According to hybrid DFT (HSE06), InSn3Bi (P21/m) has a calculated band gap of 0.00 eV.

At the r2SCAN+rVV10 level, Y6SbTe2Se3 (C2/m) shows a ħω_p (intraband, unscreened) of 3.36 eV, a minimum unscreened plasma energy over polarizations of 2.60 eV, a lowest plasmon energy of 15.87 eV, a quasi-static Q_LSPR (−ε1/ε2) at 633 nm of 0.23, a solar-weighted absorptance of an optically thick sample of 50 % and a visible light transmittance of a 10 nm film of 63 %.